Computed values

r2SCAN+rVV10 gives the 121Sb Mössbauer spectrum of (H3O)SbBr6·2H2O (space group P21/c) a δ_IS (Sb, rel. to InSb) of 2.65 mm/s, a Sb quadrupole interaction eQV_zz of -0.53 mm/s, a V_zz(Sb) of 1.20 ×10²¹ V/m² and an asymmetry parameter of the electric field gradient at Sb of 0.91.
r2SCAN+rVV10 predicts that the Mössbauer hyperfine parameters of 121Sb in orthorhombic Sn2SrBaSb (space group Imm2) has a δ_IS (Sb, rel. to InSb) of 0.10 mm/s, a Sb quadrupole interaction eQV_zz of -14.93 mm/s, a V_zz(Sb) of 34.0 ×10²¹ V/m² and an asymmetry parameter of the electric field gradient at Sb of 0.44.